AlInCa (Pnma) was studied in r2SCAN, where its share of sunlight that a flat surface absorbs equals 42 %, its plasmonic quality −ε1/ε2 at 300 nm equals 1.12, its reflectance at 300 nm equals 65 % and its transmittance of daylight through a film 10 nm thick equals 15 %.